First-principles data

TiTaZnC (R3m), (11-20) surface, 9.2 Å film by r²SCAN+SOC → work function Φ 3.25 eV
(010)-oriented orthorhombic Ca3Mg2In3 surface (Immm), thickness t = 9.8 Å by r²SCAN+D3(BJ)-ATM → work function Φ 3.20 eV
ZrCo2Ni4 (I4/mmm), (101) surface, 3.7 Å film by AM05 → work function Φ 4.48 eV
(100)-oriented orthorhombic Sr2Ni3 surface (Immm), thickness t = 4.2 Å by HSE06 hybrid DFT → work function Φ 2.69 eV
(110)-oriented tetragonal Sc2RuSn surface (P4/mmm), thickness t = 4.5 Å by HSE06 hybrid DFT → work function Φ 3.74 eV
trigonal VSn2Se6 (P-31m), two-dimensional (2D) nanosheet, layer count 1 by DFT (PBEsol) → work function Φ 5.85 eV
(110)-oriented tetragonal Pd3CuIn2 surface (P4/mmm), thickness t = 4.6 Å by r2SCAN meta-GGA (remark: doubtful) → work function Φ 4.54 eV
SrNi4Sn2, (101) film, about 8 Å thick, with Cu for the outermost Ni by HSE06 hybrid DFT → work function Φ 3.58 eV